With r2SCAN+rVV10//rev-vdW-DF2, we obtain for CHCCCO(a) → CHCC(a) + CO(a) on the iridium (100) surface (remark: the same calculation in rev-vdW-DF2 missed its lab check) an activation barrier relative to the adsorbed reactant of 0.45 eV.